DFT results

[r²SCAN] Zr2Si2TeSe [P4mm], point defect S_Se, 12.5% S-doped: density of states within about 0.4 eV of the Fermi level = 0.179 states/eV per atom
[GAM] Co4Pd3Ni3 [P3m1]: density of states within about 0.4 eV of the Fermi level = 1.151 states/eV per atom, spin polarisation near the Fermi level = -73.51 %, largest spin moment on one atom = 1.995 μB